Q: What does r²SCAN give for Sc₃Pd₁₂Sn [No. 123]?
A: The compression modulus is 161 GPa.

Q: What does r²SCAN give for K₃NbO(HF₂)F₅ [No. 15]?
A: The density is 2.88 g/cm3.